{"compound": "otherwise hydrogen-terminated Si(110) surface", "system": "band of the antisymmetric Sn-Cl stretch of Cl bonded to Sn (2 modes per cell) at the reacting site after the step SnCl4(g) → SnCl3* + Cl* (at two bonded surface atoms (bare Si and bare Si)), slab model with a cell area of 1.3 nm²", "method": "DFT-PBEsol", "remark": "not checked against measurements; the product may have lower forms", "infrared intensity per cell for polarization perpendicular to the surface [km/mol]": 4.8}
{"compound": "[Ru(C2H6O7P2)(H2O)4](aq)", "system": "octahedral, singlet, ligand bound by 2 phosphoryl O, protonated at alcohol O and phosphoryl O ×2; ligand, in any protonation state: 1-hydroxyethane-1,1-diphosphonate", "method": "B3LYP-D4/C-PCM with no outer waters", "internuclear distance between the most positively charged H and the O bonded to it [Å]": 0.973, "zero-point energy (ZPE) [kJ mol⁻¹]": 551.1, "Ru coordination number": 6}
{"compound": "N3Nb4", "space_group": "I4/mmm", "system": "F_{i} diffusion, at the energy minimum F displaces one N atom and sits on its lattice site", "method": "DFT-r2SCAN", "remark": "not checked against measurements; the lowest interstitial has a host atom off its site, which may take a high barrier to reach", "migration energy for three-dimensional diffusion excluding zero-point energy [eV]": 3.13, "ZPE-corrected migration barrier for 3D diffusion [eV]": 3.15}
{"compound": "SiH2CH3 adsorbed on Si-terminated CoSi2(111) precovered with 3.4 ethylcyclopentadienyl (EtCp) per nm²", "system": "periodic surface cell of 1.49 square nanometres", "method": "rev-vdW-DF2", "remark": "this method missed its lab check on clean surfaces; the layer has a lower arrangement that the search missed; the clean surface's cell may differ in width", "weakening of adsorption relative to the clean surface (positive if weaker) [eV]": 0.42}
{"compound": "*CH3CH2CH2CH3 → *CH3CH2CH2CH2 + *H on the Al/Ru-terminated RuAl(110) facet", "method": "harmonic transition-state theory on rev-vdW-DF2", "remark": "this method missed its lab check on barriers", "log10 of the forward rate coefficient in s⁻¹ at 200 °C": 6.6, "log10 of the forward rate coefficient in s⁻¹ at 300 °C": 7.5, "log10 of the forward rate coefficient in s⁻¹ at 400 °C": 8.2, "log10 of the reverse rate constant in s⁻¹ at 300 °C, per site at unit coverages": 6.3, "reactive sticking coefficient at 300 °C (log10)": -2.6}
{"compound": "B_Si associated with H near the HfO2/SiO2/Si0.75Ge0.25(001) interface, Si0.75Ge0.25 strained to Si", "system": "7.3 Å into Si0.75Ge0.25 from interface 1 (top (001) face of Si0.75Ge0.25, in contact with SiO2)", "method": "DFT-r2SCAN", "remark": "one site in one model; one charge is only metastable; the same calculation in HSE06 missed its lab check", "(0/-1) charge transition level above the VBM of Si0.75Ge0.25 [eV]": 0.88}
{"compound": "F-covered Rh(100) at a coverage of 10.5 F atoms/nm², starting from the clean surface", "system": "removal of one surface atom as RhF3(g), in-plane supercell area: 1.15 nm2", "method": "RPBE//r2SCAN+rVV10", "remark": "not checked against measurements; an upper bound", "ΔE_removal at the most favorable site found, with any ligands drawn from the surface [eV]": 2.17}
{"compound": "interstitial Ga near the interface of amorphous SiO2 on amorphous InGaZnO4 (model 2)", "system": "2.3 Å into the amorphous SiO2 from interface 2, bonded to 4 O at charge +3, bonded to 1 O at charge +1", "method": "HISS", "remark": "one site in one model; shallow levels aren't counted; its depth differs with its charge", "stable charge state at the VBM of amorphous InGaZnO4 [e]": 3, "stable charge state at the CBM of amorphous InGaZnO4 [e]": 1}
{"compound": "AlGaSb2", "space_group": "P-4m2", "system": "Ca substituting for Al, ordered alloy", "method": "DFT-HSE06", "remark": "not checked against measurements", "highest stable charge state [e]": 0.00, "minimum stable charge state [e]": -1}
{"compound": "RP-phase Sr5Ti4O13 with 2 Sn_Ti per 2 f.u.", "system": "lowest arrangement found, stress-free, space group Cc, the ideal Ruddlesden-Popper cell's axes a ≤ b", "method": "DFT-PBEsol", "remark": "not checked against measurements; functionals disagree on whether it's polar; the cell is polar, so this may be a frozen ferroelectric's response; includes local shifts around the defects", "polarization estimated from nominal ionic charges [μC cm⁻²]": 3.3}
{"compound": "heavily Zn-doped Si3Ge (P-4m2) with 6.25% substitution on the Ge sublattice (7.5×10²⁰ cm⁻³)", "system": "ordered alloy phase, periodic dopants in the neutral charge state, undoped r2SCAN lattice vectors, spin-orbit effects omitted", "method": "TASK on r2SCAN geometries", "remark": "the same calculation in HSE06 missed its lab check", "optical effective mass of the undoped host at the same hole concentration in the rigid-band approximation [mₑ]": 0.344, "ħω_p (unscreened, undoped host in the RBA, equal hole density) [eV]": 2.46}
{"compound": "clean (110) surface of tantalum", "system": "C atom (in C2H5Al; bonded to 3 H and Al) of reacted AlMe3 (split into C2H5Al (on Ta), H (on Ta) and CH3 (on Ta)), surface coverage 0.81 nm⁻²", "method": "RPBE ΔSCF on r2SCAN+rVV10 geometries", "remark": "its lab check passed, but had no case like this; other products may be lower; a charge-transfer final state, so the main line may lie higher", "C 1s binding energy (referenced to the Fermi level, calibrated to one measured line) [eV]": 283.61}
{"compound": "β-Ga2O3", "system": "K substituting for Ga, charge +2, spin 2, on the Ga site with 4 O at a mean 1.84 Å, about C1 symmetry, nucleus: O with 3 Ga at 1.86 to 2.01 Å, 5.29 Å from the atom with the most spin", "method": "DFT-HSE06", "remark": "a lower, rearranged state exists; the ground state is unsure", "isotropic ¹⁷O HFCC [MHz]": -12.1, "anisotropic ¹⁷O hyperfine coupling constant b (A∥ = a + 2b) [MHz]": -15.0, "quadrupolar coupling constant χ of oxygen-17 [MHz]": 3.03, "quadrupole asymmetry parameter": 0.69, "site spin magnetisation (Voronoi-cell integration) [electrons]": 0.359, "PAW-sphere s spin population of the atom [electrons]": 0.009}
{"compound": "amorphous In-Zn oxide (In:Zn = 2:1)", "system": "In atom (bonded to 6 O; 3.89 Å from the defect) at an O vacancy holding one H (charge -1; as H on metal; the missing O was bonded to 2 In and 2 Zn; nearest metals Zn at 1.8 Å, In at 1.8 Å, Zn at 2.3 Å, In at 2.3 Å and Zn at 3.3 Å)", "method": "HSE06 on r2SCAN geometries", "remark": "such values missed their lab check, which had only other elements; a learned potential made the glass; the structure isn't a minimum in HSE06; it may ionize in a larger cell; metals trap two of the electrons, and in HSE06 such forms are almost never as stable as charge +1", "nuclear quadrupole interaction constant C_Q(¹¹⁵In) [MHz]": -165}
{"compound": "TaCl5 adsorbed on bare wurtzite ZnO(10-10)", "system": "coverage 0.75 per nm², intact", "method": "rev-vdW-DF2//r2SCAN+rVV10", "remark": "not checked against measurements; at best metastable, as a reacted form is lower in r2SCAN+rVV10; a bond of the surface opens", "adsorption energy, defined as E(adsorbate/surface) − E(surface) − E(free adsorbate) [eV]": -3.37}
{"compound": "layered hexagonal AlN alloyed with In and Gd (8.33% and 8.33% of the cation sublattice, respectively), flat layers imposed", "system": "σ = 0, single SQS configuration, Al40In4Gd4N48", "method": "HSE06 on r2SCAN+rVV10 geometries", "remark": "not checked against measurements; 4f levels left out", "ΔE_VBM with respect to the wurtzite phase (aligned at anion sites) [eV]": 0.91, "lowest unoccupied level relative to that of the wurtzite phase, aligned at the anions [eV]": 0.23}